Task: estimate the r2SCAN+U result for Pd3CoBi2O8 (P-1, #2).
Answer: mean Bader charge (Bi) 1.93 e, mean Bader charge (Co) 1.50 e, mean Bader charge (Pd) 0.97 e and mean Bader charge (O) -1.03 e

Task: estimate the DFT-r2SCAN result for ZnPd4La2Ge3 (P-4m2, #115).
Answer: nearest neighbours (Pd–Ge) 2.49 Å, nearest neighbours (Pd–Zn) 2.53 Å and nearest neighbours (La–Ge) 3.33 Å